Computed values

DFT-r2SCAN gives Rb3SrIO6 (R3) a mean atomic volume of 19.1 Å^3/atom.